Simulation summary

## tetragonal LaYH₄ (space group P4/mmm), 1 + 1 superlattice
r2SCAN+SOC results
resistivity times mean free path, ρλ (along c): 17.91 10⁻¹⁶ Ω m²

## LaNiGe (space group P4/nmm), on the lattice of LaRuGe
r2SCAN results
resistivity times mean free path, ρλ (along c): 41.48 10⁻¹⁶ Ω m²

## tetragonal TaAuAl (space group P4/nmm)
r2SCAN results
resistivity times mean free path, ρλ (along c): 34.27 10⁻¹⁶ Ω m²

## hexagonal La₂Al₃Ge (space group P6̄m2), on the lattice of Sr2Al3Ge
PBEsol results
resistivity times mean free path, ρλ (along c): 29.23 10⁻¹⁶ Ω m²

## tetragonal Sr₂Ir₂GaSi (space group P4mm), on the lattice of Sr2Ir2GaGe
r2SCAN results
resistivity times mean free path, ρλ (along c): 21.89 10⁻¹⁶ Ω m²

## Ru5Al (space group P-62m)
PBEsol results
resistivity times mean free path, ρλ (along c): 8.420 10⁻¹⁶ Ω m²

## Cu3P2 (space group P-4m2)
r2SCAN results
resistivity times mean free path, ρλ (along c): 15.03 10⁻¹⁶ Ω m²

## YTiMoIr2 (space group I-4m2)
r2SCAN results
resistivity times mean free path, ρλ (along c): 18.97 10⁻¹⁶ Ω m²

## YCuIn (space group P63/mmc), on the lattice of ScCuIn
r2SCAN results
resistivity times mean free path, ρλ (along c): 6.261 10⁻¹⁶ Ω m²

## tetragonal Ti₃InZn₂ (space group P4/mmm)
r2SCAN results
resistivity times mean free path, ρλ (along c): 20.71 10⁻¹⁶ Ω m²

## tetragonal Ba₂IrAgC (space group P4/mmm)
r2SCAN results
resistivity times mean free path, ρλ (along c): 9.438 10⁻¹⁶ Ω m²

## tetragonal KNi₂Se₂ (space group I4/mmm), at 8 GPa
PBEsol results
resistivity times mean free path, ρλ (along c): 25.16 10⁻¹⁶ Ω m²

## Ba2Zn2SnAs (space group P-6m2)
r2SCAN results
resistivity times mean free path, ρλ (along c): 102.3 10⁻¹⁶ Ω m²

## VCuAl (space group I4mm), on the lattice of TaCuAl
PBEsol results
resistivity times mean free path, ρλ (along c): 37.86 10⁻¹⁶ Ω m²

## Ta2Ru (space group P-3m1)
r2SCAN results
resistivity times mean free path, ρλ (along c): 13.14 10⁻¹⁶ Ω m²

## tetragonal SrSnC (space group P4/nmm), on the lattice of SrSnN
PBEsol results
resistivity times mean free path, ρλ (along c): 25.77 10⁻¹⁶ Ω m²

## hexagonal ordered ZrCuGa₀.₅Al₀.₅ (space group P6̄m2), on the lattice of Zr2Pt2GaAl
r2SCAN results
resistivity times mean free path, ρλ (along c): 4.598 10⁻¹⁶ Ω m²

## hexagonal LiIr (space group P6̄m2)
vdW-DF results
resistivity times mean free path, ρλ (along c): 514.1 10⁻¹⁶ Ω m²

## tetragonal NbRhAl₂ (space group P4/mmm)
r2SCAN results
resistivity times mean free path, ρλ (along c): 17.78 10⁻¹⁶ Ω m²

## tetragonal BaPd₂P₂ (space group P4/mmm), on the lattice of CaPd2P2
PBEsol results
resistivity times mean free path, ρλ (along c): 18.63 10⁻¹⁶ Ω m²

## trigonal Pd₃AuSn₂ (space group P3̄m1)
PBEsol results
resistivity times mean free path, ρλ (along c): 16.71 10⁻¹⁶ Ω m²

## hexagonal SrPt₃Ga₂ (space group P6/mmm)
r2SCAN results
resistivity times mean free path, ρλ (along c): 7.275 10⁻¹⁶ Ω m²

## BaCuSn (space group P4/nmm)
r2SCAN results
resistivity times mean free path, ρλ (along c): 332.8 10⁻¹⁶ Ω m²

## tetragonal BaCaMgAu₂ (space group I4̄m2)
r2SCAN results
resistivity times mean free path, ρλ (along c): 20.10 10⁻¹⁶ Ω m²

## tetragonal CaZr₂Pt₃ (space group P4/mmm)
r2SCAN results
resistivity times mean free path, ρλ (along c): 20.94 10⁻¹⁶ Ω m²

## tetragonal BaRuP (space group P4/nmm), on the lattice of SrRuP
PBEsol results
resistivity times mean free path, ρλ (along c): 14.11 10⁻¹⁶ Ω m²

## tetragonal SrMo₂Si₂C (space group P4/mmm)
r2SCAN results
resistivity times mean free path, ρλ (along c): 45.52 10⁻¹⁶ Ω m²

## rhombohedral TiMoC (space group R3̄m), on the lattice of TiNbC
r2SCAN results
resistivity times mean free path, ρλ (along c): 20.64 10⁻¹⁶ Ω m²

## hexagonal BaZn₂ (space group P6/mmm)
PBEsol results
resistivity times mean free path, ρλ (along c): 13.32 10⁻¹⁶ Ω m²

## SrCa2LiN (space group P4/mmm)
LDA results
resistivity times mean free path, ρλ (along c): 16.90 10⁻¹⁶ Ω m²

## tetragonal Mg₂NbAg₃ (space group P4/mmm)
r2SCAN results
resistivity times mean free path, ρλ (along c): 17.90 10⁻¹⁶ Ω m²

## tetragonal Y₂PtIn (space group P4/mmm)
r2SCAN results
resistivity times mean free path, ρλ (along c): 18.88 10⁻¹⁶ Ω m²